Computed values

Within DFT (LDA), Mg₃Pd₆Ag₂Au intermetallic in C2/m, #12 is found to have a N(E) within ~0.4 eV of E_F of 0.409 states/eV per atom.
Within DFT-PBEsol, Lu2Sc4TaO12 in P1 (remark: doubtful: the average over energy may be far from the value at the Fermi level itself, and can even change the other way) is found to have a N(E) within ~0.4 eV of E_F of 0.554 states/eV per atom.
Si₁₁C in P3m1, #156 was studied in HSEsol, where its N(E) within ~0.4 eV of E_F equals 0.033 states/eV per atom.
hafnium tin lead arsenide (Hf₄SnPbAs₆) in I-42m, #121 was studied in rev-vdW-DF2, where its N(E) within ~0.4 eV of E_F equals 0.410 states/eV per atom.
Within DFT-PBEsol, Sn2Si3 in Cm is found to have a N(E) within ~0.4 eV of E_F of 0.111 states/eV per atom.
Ga₃NPBi in P1, #1 was studied in DFT-HSE06, where its N(E) within ~0.4 eV of E_F equals 0.137 states/eV per atom.
Within WC, silver(II) sulfate (AgSO₄) in P-1, #2 (-1.5% biaxial strain in the (010) plane) is found to have a N(E) within ~0.4 eV of E_F of 0.337 states/eV per atom, an E_strain of 0.999 meV/atom and a half-trace of the in-plane stress tensor (compression negative) of -0.737 GPa.
hafnium iron sulfide (Hf₅FeS₆) in P-31m, #162 was studied in DFT-HSE06 (remark: not the ground state), where its N(E) within ~0.4 eV of E_F equals 0.279 states/eV per atom, its spin polarization ratio near the Fermi energy equals 10.14 % and its highest spin moment of any atom equals 3.272 μB.
Within DFT-PBEsol, hafnium titanium niobium nitride (HfTiNbN₃) in I4mm, #107 (remark: doubtful: it relaxed to a cell whose proportions differ from the given one's by over 8%) is found to have a N(E) within ~0.4 eV of E_F of 0.409 states/eV per atom and an ω_max(Γ) of the simulation cell of 641.1 cm^-1.
Within DFT-r2SCAN, CrWPt₁₀ intermetallic in I4/mmm, #139 is found to have a N(E) within ~0.4 eV of E_F of 1.033 states/eV per atom, a spin polarization ratio near the Fermi energy of -4.47 %, an ω_max(Γ) of the simulation cell of 265.3 cm^-1, a highest spin moment of any atom of 2.397 μB and an alloy formation enthalpy from the P4/mmm parent compounds CrPt₅ and WPt₅ of -6.202 meV/atom.
Ir₄PdAuZn₆ intermetallic in I4/mmm, #139 (+2% uniaxial strain along [001]) was studied in vdW-DF3-opt2, where its N(E) within ~0.4 eV of E_F equals 0.484 states/eV per atom, its E_strain equals 1.826 meV/atom and its uniaxial stress (tension positive) equals 2.174 GPa.
barium cadmium germanide (BaCd₂Ge₂) in Fmmm, #69 was studied in BEEF-vdW, where its N(E) within ~0.4 eV of E_F equals 0.350 states/eV per atom.
ZnCdO2 in P-6m2 was studied in DFT-PBEsol, where its N(E) within ~0.4 eV of E_F equals 0.142 states/eV per atom and its ω_max(Γ) of the simulation cell equals 548.2 cm^-1.
Within DFT-HSE06, NaCl-type indium monotelluride is found to have a N(E) within ~0.4 eV of E_F of 0.384 states/eV per atom.
chromium diantimonide (CrSb₂) in I4/mcm, #140 was studied in DFT (LDA), where its N(E) within ~0.4 eV of E_F equals 0.812 states/eV per atom, its spin polarization ratio near the Fermi energy equals 22.21 % and its highest spin moment of any atom equals 2.244 μB. In experiments on CrSb2 (marcasite/loellingite type, Pnnm), the ordered moment is 1.94 μB (for Cr, 4 K, neutron diffraction).
hafnium indium nitride (HfInN₂) in P4/mmm, #123 was studied in DFT-HSE06, where its N(E) within ~0.4 eV of E_F equals 0.226 states/eV per atom, its ω_max(Γ) of the simulation cell equals 513.3 cm^-1 and its alloy formation enthalpy from the Fm-3m parent compounds HfN and InN equals 197.8 meV/atom.
Within BLYP, hcp zirconium is found to have a N(E) within ~0.4 eV of E_F of 1.294 states/eV per atom.
Within DFT-PBEsol, CdPtIn intermetallic in F-43m, #216 is found to have a N(E) within ~0.4 eV of E_F of 0.415 states/eV per atom and an ω_max(Γ) of the simulation cell of 162.4 cm^-1.
Within r²SCAN+SOC, Zr₄RuRh intermetallic in P4/mmm, #123 is found to have a N(E) within ~0.4 eV of E_F of 0.801 states/eV per atom.
Within DFT-PBEsol, magnesium cadmium zinc selenide (Mg₂CdZn₃Se₆) in P3m1, #156 is found to have a N(E) within ~0.4 eV of E_F of 0.238 states/eV per atom.
Within DFT-r2SCAN, FeIr3 in P4/mmm (+2.4% biaxial strain in the (110) plane) is found to have a N(E) within ~0.4 eV of E_F of 0.959 states/eV per atom, an ω_max(Γ) of the simulation cell of 202.7 cm^-1, a highest spin moment of any atom of 3.305 μB, an E_strain of 29.61 meV/atom and a half-trace of the in-plane stress tensor (compression negative) of 13.62 GPa.
ScCo₃Al₄ intermetallic in Im-3m, #229 was studied in PBEsol+SOC, where its N(E) within ~0.4 eV of E_F equals 0.917 states/eV per atom, its highest spin moment of any atom equals 0.237 μB and its highest atom-resolved orbital moment m_L in absolute value equals 0.019 μB.
Within AM05, molybdenum platinum oxide (MoPtO₄) in I4₁md, #109 (on the lattice of MnPtO4) is found to have a N(E) within ~0.4 eV of E_F of 0.537 states/eV per atom.
PtAu₂Zn intermetallic in Cmm2, #35 was studied in DFT-HSE06, where its N(E) within ~0.4 eV of E_F equals 0.243 states/eV per atom.